the coincidence interface of Si-terminated CoSi2(111) with Ta-terminated WC-type TaN(0001), matched at 7:12 surface cells, rotated by 10.9°, TaN strained by -2.2% and -2.2% by r²SCAN+rVV10 (remark: not checked against measurements; an idealized interface) -> work of cleaving inside the CoSi2, leaving its interfacial layer attached 3.46 J/m²
coincidence interface of Si-terminated CoSi2(111) with Al-terminated α-Al2O3(0001), 7:4 surface unit cells, twist angle 19.1°, in-plane strain in Al2O3 of 4.5% and 4.5% by r²SCAN+rVV10 (remark: not checked against measurements; an idealized interface; the partner is strained, as a thick film wouldn't be) -> work of cleaving inside the CoSi2, leaving its interfacial layer attached 3.65 J/m²
coincidence interface of Si-terminated CoSi2(111) with bcc Ta(110), 5:8 coincidence cell, rotation angle 24.7°, Ta strained by 0.5% and -1.5% by RPBE (remark: not checked against measurements; an idealized interface) -> work of cleaving inside the CoSi2, leaving its interfacial layer attached 2.37 J/m²